Computed values

| crystal | symmetry | theory | shortest Ti–C bond length [angstrom] | shortest Zr–C bond length [angstrom] | shortest Mg–Zr bond length [angstrom] |
|---|---|---|---|---|---|
| TiZr2MgC | P4/mmm | r2SCAN meta-GGA | 2.13 | 2.30 | 3.14 |